First-principles data

C substituting for Si at the coincidence interface of Si-terminated NiSi2(111) with Si-terminated 3C-SiC(111), substituting for Si 1.1 Å from the interface plane, one solute atom per 1.13 nm², matched at 9:13 surface cells, rotated by 13.9°, SiC strained by 2.9% and 2.9%
functional: r2SCAN
remark: not checked against measurements; an idealized interface, with no sites tried inside the SiC
segregation energy from its most stable form, off the lattice sites beside an empty Si site, in bulk NiSi2 (negative if bound): -1.25 eV